Simulation summary

Calculations on In2CdSe2S2 (C2, No. 5) with DFT-HSE06 (remark: doubtful: it includes the strain energy of another functional's geometry) yield a mixing energy relative to CdIn2Se4 and CdIn2S4 in the I-4 structure of 2.611 meV atom⁻¹.